Calculated properties

When titanium orthosilicate (TiSiO4) [I41md] is calculated with SevenNet-0+D3(BJ) (machine-learned potential), the E_form is -2.86 eV/atom.
When ilmenite-type ZnSnO3 [R-3] is calculated with SevenNet-l3i5 (machine-learned potential), the energy difference ΔE with respect to the C2/m phase is -4.47 meV per atom.